| crystal | system | method | remark | Hf Bader charge (ground state) [e] | Bader charge on core-ionised Hf, counting the hole's positive charge [e] |
|---|---|---|---|---|---|
| HfO₂(-111) (monoclinic, hydroxylated, 2.3 terminal OH nm⁻² + 2.3 bridging OH nm⁻²) | surface Hf atom (bonded to 6 O, and to N of the adsorbate; 1.5 Å below the adsorbate-free surface's top heavy atom) beside the adsorbed product of the step O-H* + SiH2(NEt2)2 → O-SiH2(NEt2)* + HNEt2, areal coverage of 0.76 per square nanometer | r2SCAN on r2SCAN+rVV10 geometries | the product may have lower forms | 2.66 | 2.77 |